Computed values

We ran r²SCAN on γ-dicalcium silicate(011) (Pnma) and found that its surface energy σ is 1.22 J m-2.
When rhombohedral lead metaniobate (R3m) is calculated with HSE06, the calculated smallest valence-to-conduction band separation at the same k-point is 4.15 eV, the calculated band gap with SOC is 4.07 eV, the ρ_calc is 6.49 g/cm^3 and the energy relative to the most stable decomposition products is -7 meV/atom. Experimentally, it has a density of 6.48 g/cm³ (changbaiite).
When CdZnS2 (P-4m2) is calculated with r²SCAN, the calculated band-gap energy is 1.92 eV.
We ran r²SCAN on Sc2O2Se(01-11) (P-3m1) and found that its surface energy σ is 0.64 J m-2.
When HfW2O8 (hafnium tungstate) (P-3m1) is calculated with HSE06, the calculated band-gap energy is 5.31 eV.
We ran r2SCAN+rVV10 on Ag2GaBSe4 (I-4) and found that its cell volume per atom is 21.6 Å^3/atom.
We ran r2SCAN+rVV10 on MgSc2O4 (Imma) and found that its ρ_calc is 3.61 g/cm^3, its energy relative to the most stable decomposition products is 80 meV/atom and its E_coh per atom is 6.67 eV atom⁻¹.
We ran r²SCAN on TaVW (P4/nmm) and found that its ρ_calc is 14.62 g/cm^3, its energy relative to the most stable decomposition products is 126 meV/atom, its E_coh per atom is 6.89 eV atom⁻¹ and its density of states at the Fermi level is 0.99 per eV per atom.